According to r2SCAN+U, monoclinic Co2FeAu3O6 (C2/m) has a compression modulus of 183 GPa. At the r2SCAN+U level, α-dicesium molybdate shows a compression modulus of 22 GPa. According to DFT (r2SCAN), trigonal LiLuMg2Cd4Te8 (P3m1) has a compression modulus of 36 GPa. According to DFT (r2SCAN), GaAl2BO6 (Pna21) has a compression modulus of 222 GPa. According to r2SCAN+D4, Bi2Ge4Se7 (R-3m) has a compression modulus of 32 GPa. According to DFT (r2SCAN), TaRe3C2 (P-6m2) has a compression modulus of 374 GPa. According to DFT (r2SCAN), tetragonal TaCu3 (P4/nmm) has a compression modulus of 170 GPa. According to DFT (r2SCAN), monoclinic BaAuSbTe3 (P21/c) has a compression modulus of 25 GPa. At the DFT (r2SCAN) level, hexagonal ReRuB4 (P-6m2) shows a compression modulus of 334 GPa. At the DFT (r2SCAN) level, orthorhombic Sc4MgAg3 (Pmmm) shows a compression modulus of 77 GPa. At the DFT (r2SCAN) level, monoclinic InGa7N8 (Cm) shows a compression modulus of 187 GPa. According to DFT (r2SCAN), YScTe2Se2 (P-1) has a compression modulus of 45 GPa. According to DFT (r2SCAN), rhombohedral K3NaTa4O12 (R3m) has a compression modulus of 189 GPa. Experiment gives As4S3 (β, Pnma) a bulk modulus of 17 GPa (298 K, isothermal). At the r2SCAN+rVV10 level, As4S3 (R3m) shows a compression modulus of 12 GPa. At the DFT (r2SCAN) level, monoclinic Li2In2AlGe2As (Cc) shows a compression modulus of 55 GPa. According to DFT (r2SCAN), tetragonal Ir3AlGe3 (P41212) has a compression modulus of 175 GPa. According to DFT (r2SCAN), Ti4InC3 (P63/mmc) has a compression modulus of 176 GPa. At the DFT (r2SCAN) level, rhombohedral Cd6TeO6F6 (R-3) shows a compression modulus of 120 GPa. At the r2SCAN+rVV10 level, monoclinic CdSb2 (P21/c) shows a compression modulus of 39 GPa. According to r2SCAN+rVV10, tetragonal KBa3Hf2Nb2O12 (P4/mmm) has a compression modulus of 183 GPa. At the r2SCAN+U level, orthorhombic Cs4CoTiO6 (Amm2) shows a compression modulus of 36 GPa. At the DFT-PBEsol level, NdCrB4 (Pbam) shows a compression modulus of 211 GPa. At the r2SCAN+rVV10 level, tetragonal ZrTiRu4Sn2 (P4/mmm) shows a compression modulus of 222 GPa. At the DFT (r2SCAN) level, trigonal sodium lutetium fluoride (P-3) shows a compression modulus of 90 GPa.